At the DFT (PBEsol) level, the (11-20) surface of ScZnInO4 (R3m) (6.8 Å film) shows an ionisation energy of 5.49 eV.
At the PBE0@PBE level, the (010) monoclinic ordered AlP0.75As0.25 surface (Cm, #8) (5.9 Å thick film) (remark: doubtful: the step to a band edge, which was taken from another method's bands, may not hold here) shows an ionisation energy of 6.36 eV.
According to DFT (PBEsol), the (11-20) rhombohedral Si5CGe4 surface (R3m, #160) (3.8 Å thick film) has an ionisation energy of 5.07 eV.
According to PBE+D3(BJ), the (11-20) trigonal Cd3SSeTe surface (P3m1, #156) (6.6 Å thick film) has an ionisation energy of 5.59 eV.
According to PBE+D3(BJ), an atomically thin sheet of monoclinic ordered GaSe0.5S0.5 (Cm, #8) (1-layer slab) has an ionisation energy of 6.01 eV.
According to DFT (PBE), a sheet of MoS2 has an ionisation energy of 5.95 eV.
According to PBE0@PBE, the (010) monoclinic ordered Ga0.5Al0.5N surface (Cm, #8) (7.9 Å thick film) has an ionisation energy of 6.98 eV.
According to SCAN, the (001) orthorhombic indium monoiodide surface (Cmcm, #63) (14.1 Å thick film) has an ionisation energy of 5.34 eV.
At the DFT (PBEsol) level, the (110) surface of zinc-blende GaP (F-43m) (7.7 Å film) shows an ionisation energy of 5.37 eV. Measurements on it find an ionisation energy of 5.98 eV (single crystal, (110) face, 1x1 surface).
According to DFT (PBEsol), the (100) surface of SrZrO3 (Pnma) (5.8 Å film) has an ionisation energy of 5.09 eV.
According to PBEsol0, the (010) surface of In2GaAlSb4 (Cm) (9.1 Å film) has an ionisation energy of 5.37 eV.
According to DFT (PBEsol), a (111) film of Na2S (about 11 Å thick) has an ionisation energy of 4.06 eV.